First-principles data

| Crystal | System | Theory | Remark | Result |
|---|---|---|---|---|
| (OH + H)/Si(100)-(2×1) (1 OH and 1 H per dimer, all OH on the same side of the row) | reaction Si-H* + SiMe3(NMe2) → Si-SiMe3* + HNMe2 (SiMe3(NMe2) = (dimethylamino)trimethylsilane), 1.18 nm² cell | rev-vdW-DF2//r2SCAN+rVV10 | r2SCAN+rVV10 missed its lab check on barriers | activation barrier relative to the adsorbed state 1.48 eV; ΔE‡ relative to the separated reactants 0.66 eV |
| amorphous Si3N4 with 4.3 NH2 and 4.3 NH per nm² | reaction N-H* + Hf(OtBu)4 → N-Hf(OtBu)3* + tBuOH (Hf(OtBu)4 = tetrakis(tert-butoxo)hafnium) at a full inhibitor layer of acetic acid (bound by AcOH + NH2* → C2H3O2* + NH3; 4.3 per nm²), less one molecule per cell,, 1.16 nm² cell | r2SCAN+rVV10 | not checked against measurements; crowded by its periodic images; its edge-sharing tetrahedra may be unusually reactive; one patch of a glass that a learned potential made; the slab has a lower form | activation barrier relative to the adsorbed state 2.22 eV |
| (100) surface of Si0.5Ge0.5 whose dimers each carry OH on silicon and H on germanium, on alternate sides of the row | etch step (*Ge)(*GeH)(*Si)Si(OH) + HF(g) → (*Ge)(*GeH)SiF(OH) + *SiH (HF breaking the Si-Si back bond), at the Si that starts bonded to O at 1.66, Si at 2.36, Ge at 2.40 and Ge at 2.47 Å, whose 2.36 Å bond breaks, 1.22 nm² cell | HSE06-D3(BJ)//r2SCAN+rVV10 with a ωB97M-V cluster correction | r2SCAN+rVV10 missed its lab check on barriers; one random arrangement of the alloy | Ea (from the adsorbed state) 1.95 eV; saddle-point energy relative to the separated-reactant asymptote 1.27 eV; reverse barrier 2.34 eV |
| clean α-Al2O3(0001) surface | etch step CF4(g) → CF2 (on 1 O) + 2 F (each on 1 Al) (CF4 breaking its C-F bond), 1.37 nm² cell | rev-vdW-DF2//r2SCAN+rVV10 | not checked against measurements | Ea from the adsorbed state 1.61 eV; saddle-point energy relative to the separated reactants 1.30 eV; reverse barrier 3.73 eV; max_(i<j) (Ej − Ei) along the reaction path 1.61 eV |
| bare Ru(0001) | reaction EtSH → SEt* + H* (dissociative adsorption), 1.01 nm² cell | r2SCAN+rVV10 | this method missed its lab check on barriers; no saddle was found; the barrier from the intact adsorbed state is unknown | activation barrier relative to the start of the reaction pathway 0.00 eV |
| non-crystalline HfO2 with 6.7 surface OH groups per square nanometer | reaction EtSH → SEt* + H* (by S-H scission; EtSH = ethanethiol), 1.19 nm² cell | HSE06-D3(BJ)//r2SCAN+rVV10 | r2SCAN+rVV10 missed its lab check on barriers; one patch of a glass that a learned potential made; other bonds change too | activation barrier relative to the adsorbed state 0.42 eV; ΔE‡ relative to the separated reactants -0.64 eV |
| a-SiO2, surface OH number density = 4.1 per nm² | etch step (*O)3Si(OH) + H2O(g) → (*O)2Si(OH)2 + *OH (H2O breaking the Si-O back bond), at a site where one Si atom starts bonded to O at 1.60, O at 1.63, O at 1.64, O at 1.64 Å, 1.45 nm² cell | ωB97M-V//r2SCAN+rVV10 with a CCSD(T) cluster correction | r2SCAN+rVV10 missed its lab check on barriers; a higher saddle may lie on the way; one patch of a glass that a learned potential made; one site of one small amorphous model; the surface is metastable, as it has a lower form | Ea from the adsorbed state 1.73 eV; saddle-point energy relative to the separated reactants 1.16 eV; reverse barrier 2.01 eV |
| Cu2O(100) with 5.6 bridging OH/nm² (model of native copper oxide) | reaction O-H* + SiMe3(NMe2) → O-SiMe3* + HNMe2 (SiMe3(NMe2) = (dimethylamino)trimethylsilane), 1.43 nm² cell | optB88-vdW//r2SCAN+rVV10 | r2SCAN+rVV10 missed its lab check on barriers | activation barrier relative to the adsorbed state 0.76 eV; ΔE‡ relative to the separated reactants -0.28 eV |
| (111) face of germanium capped with hydrogen atoms | reaction Cl(g) + H* → HCl(g) (abstraction by a radical) at a surface Ge atom, 1.25 nm² cell | HSE06-D3(BJ)//r2SCAN+rVV10 | r2SCAN+rVV10 missed its lab check on barriers | Ea from the adsorbed state 0.45 eV; ΔETS with reactants at infinite separation as reference -0.95 eV; activation energy of the reverse reaction starting from the adsorbed products 0.54 eV |
| bare GaN(10-10) slab | etch step CH3Cl(g) → CH3 (on 1 N) + Cl (on 1 Ga) (CH3Cl breaking its C-Cl bond), 0.99 nm² cell | HSE06-D3(BJ)//r2SCAN+rVV10 | not checked against measurements | Ea (from the adsorbed state) 1.57 eV; saddle-point energy relative to the separated-reactant asymptote 0.74 eV; reverse barrier 3.30 eV |
| clean β-Mo2N(001) surface | etch step HBr(g) → Br (on 2 Mo) + H (on 1 N) (HBr splitting its H-Br bond, starting over Mo and N), 1.44 nm² cell | RPBE//r2SCAN+rVV10 | not checked against measurements; its electronic state is in doubt; r2SCAN+rVV10's magnetism here may be an artefact; the surface is metastable, as it has a lower form | Ea from the adsorbed state 0.03 eV; saddle-point energy relative to the separated reactants 0.10 eV; reverse barrier 1.30 eV; max_(i<j) (Ej − Ei) along the reaction path 0.10 eV |
| bare W(110) | reaction C2H5O* + H2O → EtOH + OH* at a full inhibitor layer of ethanol (bound by EtOH → C2H5O* + ½ H2; 6.7 per nm²), 1.48 nm² cell | rev-vdW-DF2//r2SCAN+rVV10 | r2SCAN+rVV10 missed its lab check on layers' densities and losses; includes a rearrangement of the surface | activation barrier relative to the adsorbed state 0.00 eV |